Computed values

According to DFT-HSE06, RbZnPO4 (space group P21, #4) has a calculated min. direct gap of 5.69 eV.
According to DFT-r2SCAN, a neutral iron-site vacancy (VFe) in Fe3Ir4 (space group I4/mmm, #139) has a ΔM_tot per vacancy of -3.26 Bohr magnetons.
According to DFT-r2SCAN, Mn3Ga9Ge (space group P63/mmc, #194) has a shear modulus μ of 20 GPa and a modulus of elasticity in tension of 53 GPa.
At the DFT-r2SCAN level, the Ti4VSi3(11-22) surface (space group P-31m, #162) shows an electron work function of 4.1 eV.
According to r²SCAN+rVV10, the Li2ReBr6(10-12) surface (space group P-31m, #162) has a surface energy of 0.2 J m-2.
According to DFT-r2SCAN, ThCu3 (space group P63/mmc, #194) has a bulk modulus K of 108 GPa.
According to r²SCAN+rVV10, the chalcopyrite MgGeP2(1 1 0) surface (remark: about 0.3 eV less on a face of like energy) has an electron affinity at the semilocal level of 3.84 eV and a semi-local DFT ionization potential (IP) of 5.52 eV.
According to the RPA on formation and cohesion (on r²SCAN's orbitals), V4C (space group I41/amd, #141) has a formation energy in the random phase approximation of -0.22 eV per atom.
At the r²SCAN+rVV10 level, Bi3SbSe6 (space group R-3m, #166) shows a shear modulus μ of 21 GPa and a modulus of elasticity in tension of 52 GPa.
According to r²SCAN+U, Sr16CdCo7Te8O48 (space group P-1, #2) has an average volume per atom of 13 A^3/atom.
At the r²SCAN+rVV10 level, HgInAlS4 (space group I-4, #82) shows a bulk modulus K of 40 GPa.
According to r²SCAN+rVV10, Ag3Au2 (space group C2/m) has a formation energy per atom of -0.1 eV per atom.